Calculated properties

amorphous InGaZnO$_{4}$, 11 O atoms (those within 4 Å of the defect) at an O vacancy holding one H (charge -1; as H on metal; the missing O was bonded to 1 Ga and 2 Zn; nearest metals Ga at 1.7 Å, Zn at 1.9 Å, Zn at 2.1 Å, Ga at 3.2 Å and Ga at 3.6 Å) | r²SCAN (remark: not checked against measurements; a learned potential made the glass; it may ionize in a larger cell; metals trap two of the electrons, and in HSE06 such forms are almost never as stable as charge +1; without the cell's charged background, about 0.2 eV higher per unit of positive charge) | mean O 1s binding energy shift in the initial-state approximation, relative to the same atoms without the defect 0.02 eV